Simulation summary

Si replacing W at the (114)[11̄0] STGB in C11b WSi₂, substituting on the most open W site, one antisite atom per 0.82 nm² / r2SCAN meta-GGA (remark: not checked against measurements) / segregation energy from a substitutional site in bulk WSi2 (negative if bound): -2.15 eV